{"compound": "α-cristobalite SiO2(101) with a single-silanol density of 4.9 nm⁻²", "system": "reaction O-Si(SiCl3)Cl2* + Me2NNH2 → O-Si(SiCl3)Cl(NHNMe2)* + HCl (co-reactant's ligand exchange; following O-H* + Si2Cl6 → O-Si(SiCl3)Cl2* + HCl; the grafted Si is bonded to one O of the surface; SiCl3 = trichlorosilyl), cell area 1.63 nm²", "method": "HSE06-D3(BJ)//r2SCAN+rVV10 with a CCSD(T) cluster correction", "remark": "r2SCAN+rVV10 missed its lab check on barriers; a higher saddle may lie on the way; no saddle was found", "activation barrier (from the adsorbed state) [eV]": 0.81}
{"compound": "β-Si3N4 (0001) slab with 6.0 surface NH2 and 6.0 surface NH per square nanometer", "system": "etch step (*N)2(*NH)SiF + HF(g) → (*N)(*NH)SiF2 + *NH (HF breaking the Si-N back bond (to *N)), 1.50 nm² supercell", "method": "RPBE//r2SCAN+rVV10", "remark": "r2SCAN+rVV10 missed its lab check on barriers", "activation barrier (from the adsorbed state) [eV]": 1.44, "transition-state energy (relative to the separated reactants) [eV]": 1.05, "reverse barrier [eV]": 0.16}
{"compound": "H-terminated Si(100)-(2×1) (one H per dimer atom)", "system": "etch step (*Si)2(*SiH)SiH + I(g) → (*Si)2(*SiH)Si• + HI(g) (I• taking H), cell area 1.18 nm²", "method": "HSE06-D3(BJ)//r2SCAN+rVV10", "remark": "this method missed its lab check on barriers; a lower path may exist; its electronic state is in doubt; semilocal DFT tends to lower or remove radicals' barriers; the gas has taken charge in one state, which semilocal DFT tends to put too low; the products lie above the transition state; the saddle covers only part of the step", "activation barrier (from the adsorbed state) [eV]": -0.04, "overall barrier (largest rise from any state to a later one, desorption included) [eV]": 0.60}
{"compound": "chlorine-covered germanium (001) 2×1 surface", "system": "reaction Si2H6(g) + Cl* → SiH3* + SiH3Cl(g) (exchange with a surface group; the two bonds swap partners) at a surface Ge atom, 2.56 nm² supercell", "method": "ωB97M-V//r2SCAN+rVV10", "remark": "not checked against measurements", "activation barrier (from the adsorbed state) [eV]": 2.02, "transition-state energy (relative to the separated reactants) [eV]": 1.75, "reverse barrier (from the adsorbed products) [eV]": 2.91, "overall barrier (largest rise from any state to a later one, desorption included) [eV]": 2.02}
{"compound": "Ta(110) with 0.8 F/nm² on the terrace", "system": "etch step *TaF3 + *F → TaF4(g) (the Ta is an adatom, and takes F from the terrace), 1.23 nm² supercell", "method": "r2SCAN+rVV10", "remark": "not checked against measurements; a higher saddle may lie on the way; its electronic state is in doubt", "activation barrier [eV]": 0.49}
{"compound": "fluorinated (-111)-oriented slab of monoclinic ZrO2 with 18.0 × 10¹⁴ fluorine atoms per cm²", "system": "ligand transfer F* + AlCl(CH3)2 → CH3* + AlFCl(CH3), which hands CH3 to a top Zr atom (originally bonded to 5 F and 3 O; already with 2 CH3 in place of as many F), 1.33 nm² supercell", "method": "RPBE//r2SCAN+rVV10", "remark": "r2SCAN+rVV10 missed its lab check on barriers; a higher saddle may lie on the way; a surface atom is also pulled from its site; the barrier may be largely the molecule's release from another site; the starting surface has a lower form; the surface is metastable, as it has a lower form", "activation barrier (from the adsorbed state) [eV]": 0.68, "transition-state energy (relative to the separated reactants) [eV]": 0.71, "reverse barrier (from the adsorbed products) [eV]": 1.35, "overall barrier (largest rise from any state to a later one, desorption included) [eV]": 0.71}
{"compound": "hydroxylated monoclinic HfO2(-111), with 2.3 terminal OH, 2.3 bridging OH and 2.3 H2O per nm²", "system": "etch step *Hf + *OH + HF(g) + NH3(g) → *Hf-F + H2O(g) + NH3(g) (HF turning OH into H2O, with NH3 as the proton's relay), 1.31 nm² cell", "method": "HSE06-D3(BJ)//r2SCAN+rVV10", "remark": "not checked against measurements; a higher saddle may lie on the way; the saddle covers only a later part of the step", "activation barrier (from the adsorbed state) [eV]": 0.13}
{"compound": "fluorinated α-Al2O3(0001), with 5.1 terminal F and 5.1 bridging F per nm²", "system": "etch step *AlF2 + HCl(g) → *AlF2-Cl + H (on 1 O) (HCl splitting its H-Cl bond), 1.37 nm² cell", "method": "r2SCAN+rVV10", "remark": "not checked against measurements", "activation barrier (from the adsorbed state) [eV]": 0.70, "transition-state energy (relative to the separated reactants) [eV]": 0.23, "reverse barrier [eV]": 0.58, "overall barrier (largest rise from any state to a later one) [eV]": 0.70}